Calculations on an O atom (bonded to 4 In; to 3 In without the defect; 2.47 Å from the defect) at interstitial H (charge -1; as H on metal; nearest metals In at 1.8 Å, In at 2.0 Å, Ga at 2.4 Å, In at 2.9 Å and In at 3.5 Å) in amorphous In-Ga-O with In:Ga = 3:1 with HSE06 on r2SCAN geometries (remark: such values missed their lab check; a learned potential made the glass; usually not the lowest form at this charge; includes a lasting rearrangement of the glass) yield a ¹⁷O C_Q of 3.61 MHz.
Calculations on an O atom (bonded to 1 In and 2 Ga at 1.84 to 2.14 Å) in low-density a-InGaZnO₄ model with ρ = 5.24 g·cm⁻³ (non-defective cell, melt-quench realization 7) with LAK on r2SCAN geometries (remark: such values missed their lab check; a learned potential made the glass) yield a ¹⁷O C_Q of 4.84 MHz.
With HSE06 on r2SCAN geometries, we obtain for an O atom (bonded to 1 In, 2 Ga and 1 Zn; 3.45 Å from the defect) at interstitial H (charge +1; as a hydroxyl; nearest metals Ga at 2.5 Å, Zn at 2.6 Å, Zn at 2.6 Å, Ga at 2.7 Å and In at 2.7 Å) in amorphous 1:1:2 indium-gallium-zinc oxide (remark: such values missed their lab check; a learned potential made the glass) a ¹⁷O C_Q of 3.46 MHz.
With LAK on r2SCAN geometries, we obtain for an O atom (bonded to 3 Ga; 3.60 Å from the defect) at interstitial H (charge +1; as a hydroxyl; nearest metals Ga at 2.5 Å, Ga at 2.6 Å, Ga at 2.9 Å, Ga at 3.0 Å and Ga at 3.3 Å) in amorphous Ga₂O₃ (remark: such values missed their lab check; a learned potential made the glass) a ¹⁷O C_Q of 4.53 MHz.
Calculations on an O atom (bonded to 3 In and 1 Zn at 2.11 to 2.16 Å) in amorphous In-Ga-Zn oxide (In:Ga:Zn = 10:1:1) (defect-free, quenched sample 1) with DFT (r2SCAN) (remark: such values missed their lab check; a learned potential made the glass) yield a ¹⁷O C_Q of 1.76 MHz and an asymmetry ηQ of the quadrupole coupling tensor of 0.04.
With LAK on r2SCAN geometries, we obtain for an O atom (bonded to 2 In, 1 Ga and 1 Zn at 1.87 to 2.50 Å) in amorphous 1:3:6 indium-gallium-zinc oxide (non-defective cell, melt-quench realization 4) (remark: such values missed their lab check; a learned potential made the glass) a ¹⁷O C_Q of -3.43 MHz.
Calculations on an O atom (bonded to 2 In and 2 Zn; 2.77 Å from the defect) at interstitial H (charge -1; as H on metal; nearest metals In at 1.8 Å, In at 2.3 Å, In at 2.4 Å, Zn at 2.7 Å and In at 3.4 Å) in amorphous 5:1:3 indium-gallium-zinc oxide with HSE06 on r2SCAN geometries (remark: such values missed their lab check; a learned potential made the glass; usually not the lowest form at this charge; includes a lasting rearrangement of the glass) yield a ¹⁷O C_Q of 3.73 MHz.
Calculations on an O atom (bonded to 2 In and 2 Ga; 3.51 Å from the defect) at interstitial H (charge +1; as a hydroxyl; nearest metals In at 2.5 Å, Ga at 2.7 Å, In at 2.7 Å, In at 2.9 Å and Ga at 2.9 Å) in amorphous In-Ga-Zn oxide (In:Ga:Zn = 2:1:2) with DFT (r2SCAN) (remark: such values missed their lab check; a learned potential made the glass) yield a ¹⁷O C_Q of -2.17 MHz and an asymmetry ηQ of the quadrupole coupling tensor of 0.83.
With HSE06 on r2SCAN geometries, we obtain for an O atom (bonded to 4 Zn; 3.08 Å from the defect) at an O vacancy holding two H (charge +2; as one H on metal and a hydroxyl; the missing O was bonded to 1 Ga and 3 Zn; nearest metals Ga at 1.9 Å, Zn at 1.9 Å, Zn at 2.1 Å, Zn at 2.8 Å and Zn at 3.3 Å) in amorphous Ga-Zn-O with Ga:Zn = 1:2 (remark: such values missed their lab check; a learned potential made the glass) a ¹⁷O C_Q of 2.14 MHz.
With DFT (r2SCAN), we obtain for an O atom (bonded to 2 In and 1 Ga at 1.82 to 2.15 Å) (the higher in coupling of 2 such) in amorphous In-Ga-O with In:Ga = 1:1 (non-defective cell, melt-quench realization 1) (remark: such values missed their lab check; a learned potential made the glass) a ¹⁷O C_Q of 5.68 MHz and an asymmetry ηQ of the quadrupole coupling tensor of 0.50.
With HSE06 on r2SCAN geometries, we obtain for an O atom (bonded to 2 In and 1 Zn; 2.73 Å from the defect) at interstitial H (charge +1; as a hydroxyl; nearest metals In at 2.4 Å, Zn at 2.5 Å, In at 2.6 Å, Zn at 2.9 Å and In at 3.2 Å) in amorphous In-Zn oxide (In:Zn = 5:1) (remark: such values missed their lab check; a learned potential made the glass; the sign means little, as η is near 1) a ¹⁷O C_Q of -4.85 MHz.
With LAK on r2SCAN geometries, we obtain for an O atom (bonded to 3 Ga; 3.50 Å from the defect) at interstitial H (charge +1; as a hydroxyl; nearest metals Ga at 2.3 Å, Ga at 2.6 Å, Ga at 2.6 Å, Ga at 2.7 Å and Ga at 2.9 Å) in amorphous In-Ga-O with In:Ga = 1:5 (remark: such values missed their lab check; a learned potential made the glass) a ¹⁷O C_Q of 6.15 MHz.
Calculations on an O atom (bonded to 1 Ga and 3 Zn at 1.87 to 2.43 Å) in amorphous 1:3:2 indium-gallium-zinc oxide (non-defective cell, melt-quench realization 7) with r2SCAN with semicore states (remark: such values missed their lab check; a learned potential made the glass) yield a ¹⁷O C_Q of 2.93 MHz.
With DFT (r2SCAN), we obtain for an O atom (bonded to 1 In, 2 Ga and 1 Zn; 2.56 Å from the defect) at interstitial H (charge +1; as a hydroxyl; nearest metals Ga at 2.3 Å, Ga at 2.3 Å, Zn at 2.4 Å, Zn at 2.5 Å and In at 2.6 Å) in amorphous 2:2:1 indium-gallium-zinc oxide (remark: such values missed their lab check; a learned potential made the glass; includes a lasting rearrangement of the glass; the sign means little, as η is near 1) a ¹⁷O C_Q of 3.94 MHz and an asymmetry ηQ of the quadrupole coupling tensor of 0.99.
Calculations on an O atom (bonded to 3 In and 1 Zn; 2.14 Å from the defect) at interstitial H (charge +1; as a hydroxyl; nearest metals Zn at 2.7 Å, In at 2.7 Å, In at 2.9 Å, Zn at 3.0 Å and In at 3.2 Å) in amorphous In-Zn oxide (In:Zn = 2:1) with HSE06 on r2SCAN geometries (remark: such values missed their lab check; a learned potential made the glass) yield a ¹⁷O C_Q of 3.97 MHz.
Calculations on an O atom (bonded to 4 In at 2.11 to 2.28 Å) in amorphous In₂O₃ (non-defective cell, melt-quench realization 2) with r2SCAN with semicore states (remark: such values missed their lab check; a learned potential made the glass) yield a ¹⁷O C_Q of 1.86 MHz.
Calculations on an O atom (bonded to 1 Ga and 2 Zn at 1.81 to 1.93 Å) in amorphous Ga-Zn oxide (Ga:Zn = 1:5) (defect-free, quenched sample 1) with r2SCAN with semicore states (remark: such values missed their lab check; a learned potential made the glass) yield a ¹⁷O C_Q of 3.87 MHz.
Calculations on an O atom (bonded to 2 In and 1 Ga; to 1 In, 1 Ga and 1 Zn without the defect; 3.71 Å from the defect) at interstitial H (charge +1; as a hydroxyl; nearest metals Zn at 2.4 Å, In at 2.5 Å, Ga at 2.6 Å, Ga at 2.9 Å and In at 2.9 Å) in amorphous 3:1:2 indium-gallium-zinc oxide with HSE06 on r2SCAN geometries (remark: such values missed their lab check; a learned potential made the glass; includes a lasting rearrangement of the glass) yield a ¹⁷O C_Q of 5.76 MHz.
Calculations on an O atom (bonded to 2 Ga and 2 Zn; to 2 Ga and 1 Zn without the defect; 3.42 Å from the defect) at an O vacancy holding two H (charge +2; as one H on metal and a hydroxyl; the missing O was bonded to 2 Ga and 2 Zn; nearest metals Ga at 1.8 Å, Zn at 2.2 Å, Ga at 2.3 Å, Zn at 2.5 Å and Ga at 3.2 Å) in amorphous Ga-Zn-O with Ga:Zn = 5:1 with DFT (r2SCAN) (remark: such values missed their lab check; a learned potential made the glass) yield a ¹⁷O C_Q of -2.83 MHz and an asymmetry ηQ of the quadrupole coupling tensor of 0.83.
With LAK on r2SCAN geometries, we obtain for an O atom (bonded to 1 In and 2 Zn at 1.89 to 2.02 Å) in amorphous 4:2:3 indium-gallium-zinc oxide (non-defective cell, melt-quench realization 1) (remark: such values missed their lab check; a learned potential made the glass) a ¹⁷O C_Q of 4.40 MHz.
Calculations on an O atom (bonded to 2 In and 2 Ga at 1.91 to 2.33 Å) in amorphous 1:2:1 indium-gallium-zinc oxide (non-defective cell, melt-quench realization 1) with HSE06 on r2SCAN geometries (remark: such values missed their lab check; a learned potential made the glass) yield a ¹⁷O C_Q of -1.56 MHz.
With HSE06 on r2SCAN geometries, we obtain for an O atom (bonded to 2 In, 1 Ga and 1 Zn; to 3 In and 1 Ga without the defect; 3.70 Å from the defect) at an O vacancy holding one H (charge -1; as H on metal; the missing O was bonded to 3 In and 1 Zn; nearest metals In at 2.0 Å, In at 2.1 Å, Zn at 2.3 Å, In at 2.5 Å and Zn at 3.3 Å) in amorphous 2:1:1 indium-gallium-zinc oxide (remark: such values missed their lab check; a learned potential made the glass; it may ionize in a larger cell; metals trap two of the electrons, and in HSE06 such forms are almost never as stable as charge +1; includes a lasting rearrangement of the glass) a ¹⁷O C_Q of 2.54 MHz.